crystal & symmetry & case & experiment & functional & remark & result \\
\hline
surface reaction SiBr$_{3}$Cl_ads → SiBr$_{2}$Cl_ads + Br_ads on C54-type TiSi$_{2}$(131) terminated by both Si and Ti atoms (axis convention a < b < c) & - & - & - & harmonic transition-state theory on rev-vdW-DF2 & this method missed its lab check on barriers; it probably has a faster way to split; no saddle, as the path falls straight to the products; a reactant or product has no intact minimum & log10 of the backward rate constant in s⁻¹ (300 °C, per site at unit coverages) -10.3 \\
MoCl5 & P-1 & - & MoCl5 (C2/m): formation enthalpy -126 kcal/mol (298 K) & r2SCAN+rVV10//rev-vdW-DF2 & not checked against measurements; has imaginary modes; open d shells are described poorly without a U & energy of formation -1.10 eV/atom \\
an O vacancy near the interface of Al2O3 on cation-terminated In0.5Ga0.5As(001) & - & 3.3 Å into the amorphous Al2O3 from interface 2, the lower cation-terminated (001) face of In0.5Ga0.5As against Al2O3, at a site bonded to 3 Al & - & HSE & one site in one model; a metastable level; this method missed its lab check & transition level above valence band of In0.5Ga0.5As (+1/0) 0.37 eV; transition level below conduction band of In0.5Ga0.5As (+1/0) 0.15 eV; transition level above valence band of amorphous Al2O3 (+1/0) 2.45 eV; transition level below conduction band of amorphous Al2O3 (+1/0) 2.99 eV \\
substitutional defect Cr_Zr in an unsupported 1T-ZrS$_{2}$ sheet one monolayer thick & - & - & - & HSE & such sites, shapes and spins missed their lab check & net spin moment (charge -1) 3 μB; distance from the Cr atom to its nearest neighbour, S (charge -1) 2.47 Å; Bader charge of the Cr atom (charge -1) 1.44 e \\
wurtzite AlN co-doped with B (12.5% of cation sites) and Y (12.5% of cation sites) & - & unstressed, one Al$_{36}$B$_{6}$Y$_{6}$N$_{48}$ SQS, uniform polarity inversion across the flat-layer hexagonal state & - & HSE06 on r2SCAN+rVV10 geometries & not checked against measurements & switching barrier 275.5 meV per formula unit \\
reaction Ir(Me-amd)(CO)2* + H* → Ir(CO)2* + HMe-amd* on Si-terminated IrSi(011) (axes b < a < c) & - & HMe-amd: N,N'-dimethylacetamidine, Me-amd: N,N'-dimethylacetamidinate & - & harmonic transition-state theory on rev-vdW-DF2 & this method missed its lab check on barriers & log10 of the forward rate constant in s⁻¹ (200 °C, per site at unit coverages) 8.0; log10 of the forward rate constant in s⁻¹ (300 °C, per site at unit coverages) 8.8; log10 of the forward rate constant in s⁻¹ (400 °C, per site at unit coverages) 9.4; log10 of the backward rate constant in s⁻¹ (300 °C, per site at unit coverages) 2.3 \\
alpha-quartz SiO2 & P3221 & vacancy of Si, charge 0 & - & r²SCAN & - & Bader charge of O (one atom 3.2 Å from the defect's centre) -1.61 e; Bader charge of O (mean over 2 atoms 3.4 Å from the defect's centre) -1.60 e; Bader charge of Si (mean over 2 atoms 3.5 Å from the defect's centre) 3.21 e; Bader charge of O (mean over 2 atoms 3.6 Å from the defect's centre) -1.62 e; Bader charge of O (one atom 4.0 Å from the defect's centre) -1.61 e; Bader charge of O (one atom 4.1 Å from the defect's centre) -1.61 e \\
non-crystalline Ga-Zn oxide of metal composition Ga:Zn = 1:1 & - & O atom (bonded to 3 Ga; to 3 Ga and 1 Zn without the defect; 3.89 Å from the defect) at an O vacancy (charge +2; the missing O was bonded to 1 Ga and 3 Zn; nearest metals Ga at 2.1 Å, Zn at 2.2 Å, Zn at 2.2 Å, Zn at 2.2 Å and Ga at 3.0 Å) & - & r²SCAN & such values missed their lab check; a learned potential made the glass; includes a lasting rearrangement of the glass & quadrupole coupling C_Q of ¹⁷O 4.30 MHz; field-gradient asymmetry η 0.23 \\
subsurface interstitial N under the Ru(0001) surface & - & the most weakly bound atom of an adsorbed layer of 5.2 N atoms/nm² (3 per cell), with the others left on the surface, most stable site 2.15 to 4.3 Å deep & - & rev-vdW-DF2 & - & height of N above the clean surface's top atoms -3.04 Å; distance from N to the nearest Ru 1.99 Å; distance from N to the nearest other N of the layer 4.47 Å; Bader charge of N -1.03 e \\
a-HfO$_{2}$ slab with 6.7 surface OH per nm² & - & reaction O-H* + HfCp(NMe2)3 → O-Hf(C5H5)(NMe2)2* + HNMe2 (HfCp(NMe2)3 = (cyclopentadienyl)tris(dimethylamido)hafnium) at a full inhibitor layer of butyltrihydroxysilane (bound by Si(nBu)(OH)3 + OH* → SiC4H11O3* + H2O; 4.2 per nm²), less one molecule per cell,, in-plane cell area 1.19 nm², pressure of the gas 10 Pa & - & transition-state theory on r2SCAN+rVV10 & not checked against measurements; a lower path may exist; from a constrained structure, not a true saddle; one patch of a glass that a learned potential made; the final products' energy is unknown; the reference layer relaxed to a lower form; with estimated vibrations & log10 of the net rate per site in s⁻¹, ignoring competing reactions (150 °C) -49.2; log10 of the net rate per site in s⁻¹, ignoring competing reactions (250 °C) -41.2; log10 of the net rate per site in s⁻¹, ignoring competing reactions (350 °C) -35.7 \\
P–Mo pair (neutral atoms, isolated) & - & lowest-energy electronic solution found, vs. two non-interacting atoms & - & scalar-relativistic Hartree-Fock & not checked against measurements & interaction energy (1.8 Å apart) 3.065 eV; interaction energy (2 Å apart) 0.794 eV \\
[Ti(C$_{2}$O$_{4}$)$_{2}$(OH)$_{2}$]²⁻ dissolved in water & - & distorted octahedral, singlet, ligand bound by 4 carboxyl O; ligand, in any protonation state: oxalate & - & ωB97M-V/SMD//B3LYP-D4 with no outer waters & - & intrinsic atomic orbital charge on Ti 1.48 e; mean intrinsic atomic orbital charge per oxalate ligand -1.39 e; mean intrinsic atomic orbital charge per hydroxide ligand -0.35 e; intrinsic atomic orbital charge on the most positive H 0.412 e \\